DFT results

1. ZnBeS2 [I-42d]: r²SCAN (remark: signs depend on the cell's orientation) e14 0.00 C/m², e36 -0.03 C/m²